| Compound | System | Theory | Remark | ΔE_seg for the most stable segregation site, bulk Mo substitutional reference (negative = attractive) [eV] |
|---|---|---|---|---|
| Ru in bcc Mo at the Σ = 3 symmetric tilt boundary, GB plane (111), rotation axis [1-10] | solute coverage of one atom per 0.69 nm² | DFT (r2SCAN) | this method missed its lab check | -1.18 |